Simulation summary

Q: What does HSE06-D3(BJ)//r²SCAN+rVV10 give for the reaction O-H* + (O)2SiHCl* → (O)3SiH* + HCl (later ligand exchange; following O-H* + SiHCl3 → O-SiHCl2* + HCl and then O-H* + O-SiHCl2* → (O)2SiHCl* + HCl; the grafted Si is bonded to two O of the surface) on OH-covered a-SiO₂ with 4.1 OH nm⁻² (surface supercell of 1.45 nm²) (remark: r2SCAN+rVV10 missed its lab check on barriers; may be largely strain; one patch of a glass that a learned potential made)?
A: The activation barrier is 2.24 eV and the reverse barrier from the adsorbed products is 0.45 eV.

Q: What does rev-vdW-DF2//r²SCAN+rVV10 give for the etch step (*N)SiF3 + PF5(g) → *N(PF4) + SiF4(g) (PF5 breaking the last Si-N back bond; once the site has reacted with 2 HF; the site also has a dative bond) on β-Si₃N₄(0001) with 6.0 × 10^14 cm⁻² NH₂ and 6.0 × 10^14 cm⁻² NH (cell area 1.50 nm²) (remark: r2SCAN+rVV10 missed its lab check on barriers; a higher saddle may lie on the way; other bonds change too; the reference surface relaxed to a lower form)?
A: The reaction barrier with respect to the adsorbed reactant is 1.52 eV, the ETS relative to the separated reactants is 1.30 eV and the max_(i<j) (Ej − Ei) along the reaction path, including desorption is 1.52 eV.

Task: estimate the RPBE//r²SCAN+rVV10 result for the reaction Cl* + H* → HCl(g) (recombinative desorption) at the two atoms of one dimer (Ge-Cl and Ge-H) on Si(001)-(2×1):Cl surface, apart from the reacting sites (surface supercell of 2.36 nm²) (remark: r2SCAN+rVV10 missed its lab check on barriers).
Answer: activation barrier 1.48 eV, reverse barrier from the adsorbed products 0.16 eV and ΔE‡_overall, largest rise from any state to a subsequent one, desorption step included 1.48 eV

Q: What does RPBE//r²SCAN+rVV10 give for the reaction Si2H6(g) → Si2H5* + H* (dissociative adsorption) at the two atoms of one dimer (bare Si and bare Si) on clean Si0.25Ge0.75(001)-2×1 (2.51 nm² cell) (remark: r2SCAN+rVV10 missed its lab check on barriers; one random arrangement of the alloy)?
A: The activation energy with respect to the adsorbed reactant is 0.18 eV, the TS energy vs. separated reactants is 0.30 eV, the reverse activation energy is 1.83 eV and the overall activation energy, largest rise from any state to a later one is 0.30 eV.

Task: estimate the r²SCAN+rVV10 result for the reaction Mo(NMe2)4 → Mo(NMe2)3* + NMe2* (Mo(NMe2)4 = tetrakis(dimethylamido)molybdenum) on clean Pt(111) (supercell area of 1.07 nm²) (remark: this method missed its lab check on barriers; a higher saddle may lie on the way; crowded by its periodic images; its electronic state is in doubt; other bonds change too).
Answer: energy barrier with respect to the adsorbed state 0.60 eV and apparent activation energy relative to the separated reactants -3.73 eV

Task: estimate the r²SCAN+rVV10 result for the reaction PH3 → PH2* + H* (opening one of the surface's Si-Si bonds) on 2×1-reconstructed Si(100) with both atoms of each dimer terminated by one H apiece (supercell area of 1.18 nm²) (remark: this method missed its lab check on barriers).
Answer: energy barrier with respect to the adsorbed state 1.51 eV and apparent activation energy relative to the separated reactants 1.31 eV

Task: estimate the r²SCAN+rVV10 result for the reaction SnCl4(g) → SnCl3* + Cl* (dissociative adsorption; the two halves go to neighbouring atoms of two dimers in one row) at whichever two nearby dimer atoms give the lowest path (bare Ge and bare Ge) on clean Ge(001) 2×1 (surface supercell of 2.56 nm²) (remark: this method missed its lab check on barriers; no saddle was found).
Answer: reaction barrier referenced to the starting point of the path 0.00 eV

Task: estimate the r²SCAN+rVV10 result for the reaction O-[C3H9Si]* + Hf(OtBu)4 → O-Hf(OtBu)3* + [C3H9Si]OtBu (Hf(OtBu)4 = tetrakis(tert-butoxo)hafnium) at a full inhibitor layer of (dimethylamino)trimethylsilane (bound by SiMe3(NMe2) + H* → SiC3H9* + C2H7N; 2.5 per nm²) on amorphous HfO2 with 6.7 OH per nm² (1.19 nm² cell) (remark: not checked against measurements; crowded by its periodic images; one patch of a glass that a learned potential made).
Answer: energy barrier with respect to the adsorbed state 2.06 eV

Q: What does r²SCAN+rVV10 give for the etch step (*N)(*O)2Si(NH2) + HF(g) + H2O(g) → (*N)(*O)2SiF + H2O(g) + NH3(g) (HF replacing NH2, with H2O as the proton's relay) on amorphous Si2N2O with 1.7 NH2, 3.4 OH and 3.4 NH per nm² (at the Si that starts bonded to O at 1.63, O at 1.64, N at 1.71 and N at 1.72 Å, whose 1.71 Å bond breaks, 1.18 nm² cell) (remark: this method missed its lab check on barriers; its edge-sharing tetrahedra may be unusually reactive; one patch of a glass that a learned potential made; one site of one small amorphous model; the surface is metastable, as it has a lower form)?
A: The reaction barrier measured from the adsorbed initial state is 0.39 eV, the ETS (relative to separated reactants) is -1.07 eV, the reverse barrier from the adsorbed products is 1.10 eV and the ΔE_overall (maximum of later-state minus earlier-state energy, incl. desorption) is 1.25 eV.

Q: What does r²SCAN+rVV10 give for the reaction Ru(EtCp)2 → C14H17Ru* + H* (by C-H scission, on the surface's metal atoms; Ru(EtCp)2 = bis(ethylcyclopentadienyl)ruthenium) on clean TiN(100) (supercell area of 1.16 nm²) (remark: this method missed its lab check on barriers; crowded by its periodic images; its electronic state is in doubt)?
A: The energy barrier with respect to the adsorbed state is 1.41 eV.

Task: estimate the ωB97M-V//r²SCAN+rVV10 result for the reaction O-H* + Si(nPr)Cl3 → O-Si(nPr)Cl2* + HCl (Si(nPr)Cl3 = trichloro(propyl)silane) on amorphous Al₂O₃ film surface with an areal OH density of 7.2/nm² (supercell area of 1.11 nm²) (remark: r2SCAN+rVV10 missed its lab check on barriers; includes a surface proton's move; one patch of a glass that a learned potential made; other bonds change too; the slab has a lower form).
Answer: energy barrier with respect to the adsorbed state 0.26 eV

Task: estimate the r²SCAN+rVV10 result for the reaction Mo(CO)6 → Mo(CO)5* + CO on native oxide of tungsten, modeled as amorphous WO₃ with 4.1 OH per nm² (supercell area of 1.46 nm²) (remark: this method missed its lab check on barriers; an approximate top, which may be no true saddle; one patch of a glass that a learned potential made).
Answer: energy barrier with respect to the adsorbed state 1.22 eV and apparent activation energy relative to the separated reactants 0.59 eV

Task: estimate the RPBE//r²SCAN+rVV10 result for the reaction N2H4 → NH2* + NH2* (dissociative adsorption) on clean W(110) (surface supercell of 1.13 nm²) (remark: r2SCAN+rVV10 missed its lab check on barriers).
Answer: activation energy with respect to the adsorbed reactant 0.25 eV, TS energy vs. separated reactants -0.77 eV and reverse activation energy 2.44 eV